Computed values

r2SCAN+rVV10 gives the etch step *Hf + *OH + HF(g) + H2O(g) → *Hf-F + H2O(g) + H2O(g) (HF turning OH into H2O, with H2O as the proton's relay) on aminated monoclinic HfO2(001) surface carrying 3.8 μ-NH2 and 3.8 μ-OH groups per nm² (simulation cell with a 1.06 nm² cross-section parallel to the surface) (remark: the surface is metastable, as it has a lower form) a Hf-F distance at the transition state (a bond that the reaction forms) of 2.20 Å, a O-H distance at the transition state (a bond that the reaction forms, shorter of two) of 1.13 Å, a O-H distance at the transition state (a bond that the reaction forms, longer of two) of 1.32 Å, a F-H distance at the transition state (a bond that the reaction breaks) of 1.23 Å, a O-H distance at the transition state (a bond that the reaction breaks) of 1.13 Å and a O-Hf distance at the transition state (a bond that the reaction breaks, shorter of two) of 2.22 Å.